First-principles data

[r2SCAN+rVV10] (101) surface of α-cristobalite SiO₂ with a single-silanol density of 4.9 nm⁻², Mg atom (in HMgO; bonded to O, and to 3 O of the surface) of the adsorbed product of the step O-Mg(C5H5)* + H2O → O-Mg(OH)* + CpH (earlier: MgCp2 binds at O-H and loses Cp as CpH), adsorbate coverage of 0.61 per nm² (remark: the product may have lower forms): r(Mg-O) = 1.84 Å, closest Mg–O contact distance to the surface = 1.85 Å, longest Mg–O bond length to the surface = 2.30 Å, vertical distance above the highest heavy atom of the adsorbate-free surface = 0.4 Å
[r2SCAN+rVV10] a-InGaZnO₄ with OH coverage of 6.9 nm⁻², Mg atom (in HMgO; bonded to O, and to 3 O of the surface) of the adsorbed product of the step O-Mg(C5H5)* + H2O → O-Mg(OH)* + CpH (earlier: MgCp2 binds at O-H and loses Cp as CpH), adsorbate coverage of 0.86 per nm² (remark: one small patch, and a learned potential made the glass; the surface is metastable, as it has a lower form; the product may have lower forms): r(Mg-O) = 1.99 Å, closest Mg–O contact distance to the surface = 2.00 Å, longest Mg–O bond length to the surface = 2.15 Å, vertical distance above the highest heavy atom of the adsorbate-free surface = -0.5 Å